{"compound": "GdCu8Mg3SbSi4Te3Se12", "space_group": "Pm, monoclinic", "method": "r²SCAN", "D_calc [g/cm³]": 5.12, "energy above the lowest-energy combination of other phases [meV per atom]": 111, "cohesive energy of the solid [eV/atom]": 3.64}
{"compound": "Mg3Pt4Ag2Ga2Bi", "space_group": "I4/mmm", "method": "r²SCAN", "magnetic moment per atom [Bohr magnetons per atom]": 0.00}